monoclinic Li3CuGa2Al2Ge8N16 [No. 6]; DFT (r2SCAN); volume per atom 11 A^3/atom
monoclinic YSc3O6(30-1) slab [No. 11]; DFT (r2SCAN); electron affinity at the semilocal level 3.47 eV; ionization potential (semilocal DFT) 6.66 eV
tetragonal Sr2MgOsSi2 [No. 129]; DFT-PBEsol; shear modulus G 38 GPa; Young modulus 92 GPa
monoclinic NaBaHfSbO6(11-1) slab [No. 11]; DFT (r2SCAN); surface energy γ 1.4 J m⁻²